First-principles data

compound; space group; system; functional; remark; result
α-Al2O3; R-3c; C on Al's site next to Mg on Al's site, charge +2, spin 1, about C1 symmetry, nucleus: O with 4 Al at 1.86 to 2.03 Å, 2.5 Å from the atom with the most spin; PBEsol on HSE06 geometries; -; "isotropic part of the ¹⁷O hyperfine tensor -5.56 MHz; ¹⁷O dipolar hyperfine coupling T (A∥ = a_iso + 2T) -12.0 MHz; integrated spin magnetization in the atom's Voronoi volume 0.146 electrons"
monoclinic zirconium dioxide; No. 14; pair made of a Ge atom occupying a Zr lattice site and a Cl atom occupying an O lattice site, charge 0, spin 1/2, on the O site with 3 Zr at a mean 2.09 Å, about C1 symmetry, nucleus: O with 1 Ge at 1.86 Å and 3 Zr at 2.15 to 2.29 Å, 1.86 Å from the atom with the most spin; HSE06 hybrid DFT; this charge is never the stable one; "isotropic part of the ¹⁷O hyperfine tensor -48.2 MHz; ¹⁷O dipolar hyperfine coupling T (A∥ = a_iso + 2T) -9.01 MHz; nuclear quadrupole coupling constant of ¹⁷O -3.53 MHz; EFG asymmetry parameter η 0.29; integrated spin magnetization in the atom's Voronoi volume 0.058 electrons; site-projected net spin of s character (PAW sphere) 0.005 electrons"
monoclinic hafnia; No. 14; pair made of N in an interstitial position and a Si atom occupying a Hf lattice site, charge +2, spin 1/2, about C1 symmetry, nucleus: O with 1 N at 1.30 Å and 2 Hf at 2.18 to 2.41 Å, 1.3 Å from the atom with the most spin; DD-PBE0 on HSE06 geometries; -; "isotropic part of the ¹⁷O hyperfine tensor -20.4 MHz; ¹⁷O dipolar hyperfine coupling T (A∥ = a_iso + 2T) -37.3 MHz; nuclear quadrupole coupling constant of ¹⁷O -12.5 MHz; integrated spin magnetization in the atom's Voronoi volume 0.205 electrons"
beta-gallium(III) oxide; -; pair made of a missing O atom and a Li atom occupying a Ga lattice site, charge -1, spin 1/2, on the O site with 3 Ga at a mean 1.91 Å and the Ga site with 6 O at a mean 2.00 Å, about C1 symmetry, nucleus: O with 3 Ga at 1.85 to 1.91 Å, 3.45 Å from the atom with the most spin; HSE06 hybrid DFT; this charge is never the stable one; "isotropic part of the ¹⁷O hyperfine tensor -14.2 MHz; ¹⁷O dipolar hyperfine coupling T (A∥ = a_iso + 2T) -2.21 MHz; nuclear quadrupole coupling constant of ¹⁷O 6.89 MHz; EFG asymmetry parameter η 0.17; integrated spin magnetization in the atom's Voronoi volume 0.018 electrons; site-projected net spin of s character (PAW sphere) 0.002 electrons"
quartz (silica); No. 154; pair made of an O interstitial and a Zr atom occupying a Si lattice site, charge +1, spin 1/2, about C1 symmetry, nucleus: O with 1 O at 1.31 Å and 1 Si at 1.71 Å, 1.31 Å from the atom with the most spin; PBEsol on HSE06 geometries; -; "isotropic part of the ¹⁷O hyperfine tensor -17.1 MHz; ¹⁷O dipolar hyperfine coupling T (A∥ = a_iso + 2T) -59.6 MHz; nuclear quadrupole coupling constant of ¹⁷O -12.2 MHz; integrated spin magnetization in the atom's Voronoi volume 0.340 electrons"
hexagonal lanthana; -; pair made of a Zr atom occupying a La lattice site and an Al atom occupying a La lattice site, charge 0, spin 1/2, about Cs symmetry, nucleus: O with 1 Zr at 2.05 Å and 3 La at 2.40 to 2.46 Å, 2.05 Å from the atom with the most spin, mean of 2 alike; DD-PBE0 on HSE06 geometries; this charge is never the stable one; "isotropic part of the ¹⁷O hyperfine tensor -2.49 MHz; ¹⁷O dipolar hyperfine coupling T (A∥ = a_iso + 2T) -4.41 MHz; nuclear quadrupole coupling constant of ¹⁷O -0.56 MHz; integrated spin magnetization in the atom's Voronoi volume 0.062 electrons"
HfZrO₄ (HZO); No. 7; W atom occupying a Hf lattice site, polar orthorhombic phase, Hf and Zr in alternate (001) planes, charge +1, spin 1/2, about C1 symmetry, nucleus: O with 1 W at 2.03 Å, 1 Hf at 2.09 Å and 1 Zr at 2.20 Å, 2.03 Å from the atom with the most spin; PBEsol on HSE06 geometries; -; "isotropic part of the ¹⁷O hyperfine tensor 1.14 MHz; ¹⁷O dipolar hyperfine coupling T (A∥ = a_iso + 2T) -3.29 MHz; nuclear quadrupole coupling constant of ¹⁷O 2.71 MHz; integrated spin magnetization in the atom's Voronoi volume 0.027 electrons"